Computed values

ordered Mg₀.₅Zn₀.₅O (space group No. 166), uniaxial strain ∥ [0001]: -3% by PBEsol => elastic strain energy 7.448 meV per atom, stress along the uniaxial loading direction (positive for tension) -8.040 GPa
wurtzite SiGe (space group P63mc), -1.2% uniaxial strain along [0001] by Tersoff (force field) => elastic strain energy 1.587 meV per atom, stress along the uniaxial loading direction (positive for tension) -1.998 GPa
WMoS2Se2 (space group P3m1), -0.5% biaxial strain in the (0001) plane by PET-OMat-S+D3(BJ) (machine-learned potential) => elastic strain energy 0.703 meV per atom, average in-plane normal stress (+ tensile, − compressive) -1.220 GPa
ordered Mg₂Si₀.₅Ge₀.₅ (space group No. 166), (0001)-plane biaxial strain: +1.6% by LDA => elastic strain energy 4.212 meV per atom, average in-plane normal stress (+ tensile, − compressive) 1.976 GPa